compound & case & theory & remark & quadrupole coupling C_Q of ¹⁷O [MHz] \\
\hline
amorphous InGaZnO$_4$ with a low mass density of 5.53 g cm⁻³ & O atom (bonded to 1 In, 1 Ga and 1 Zn at 1.80 to 2.17 Å), defect-free, quenched sample 4 & r2SCAN with semicore states & such values missed their lab check; a learned potential made the glass & 4.75 \\